BrCl5Cs2Po (I4mm) ((100) in-plane biaxial strain of +3%) was studied in DFT (PBEsol), where its elastic strain energy equals 3.511 meV per atom and its ⟨σ∥⟩ (tension positive) equals 0.528 GPa.